Calculated properties

Within HSE06 hybrid DFT, UCo6Ge6 (P6/mmm) is found to have a net moment of 0.29 μB per atom. Within r2SCAN meta-GGA, TaTi2 (Fd-3m) is found to have a net moment of 0.69 μB per atom. Within HSE06 hybrid DFT, BaLuCuFeO5 (P4mm) (under uniaxial strain of -0.75% in the [110] direction) (remark: not the ground state) is found to have a net moment of 0.56 μB per atom. Within SCAN+rVV10, TiFe2B4 (Immm) is found to have a net moment of 0.51 μB per atom. Within r2SCAN meta-GGA, CoNb (Pm-3m) is found to have a net moment of 0.93 μB per atom. Within HSE06 hybrid DFT, Ba3SrFe2Se9 (P3m1) (remark: not the ground state) is found to have a net moment of 0.00 μB per atom. RbPrS2 (R-3m) ((0001)-plane biaxial strain: +0.75%) was studied in DFT (PBEsol), where its net moment equals 0.50 μB per atom. Within optB88-vdW, TiNbMn4 (F-43m) is found to have a net moment of 0.45 μB per atom. VPt3Se6Te2 (P3m1) (under uniaxial strain of -1% in the [11-20] direction) was studied in r2SCAN+D3(BJ), where its net moment equals 0.13 μB per atom. Fe6Sc2N (P4/mmm) (on the lattice of Fe6Ga2N) was studied in HLE17, where its net moment equals 1.30 μB per atom. Within r2SCAN+rVV10, Ti2ZrMoSe8 (C2/m) ((100)-plane biaxial strain: -1.5%) is found to have a net moment of 0.18 μB per atom. Within HSE06 hybrid DFT, MgV2O5 (Cmcm) (under 12 GPa pressure) is found to have a net moment of 0.25 μB per atom. Within HSE06 hybrid DFT, ordered MnAl1.5Ga1.5 (C222) is found to have a net moment of 0.75 μB per atom. Within DFT (PBEsol), Sr3MgFe2O9 (P-3m1) (-4.5% biaxial strain in the (0001) plane) is found to have a net moment of 0.00 μB per atom. Within HSE06 hybrid DFT, Ti5Ag3 (P4/mmm) is found to have a net moment of 0.17 μB per atom. Within TM, Sm3S4 (I-43d) is found to have a net moment of 2.29 μB per atom.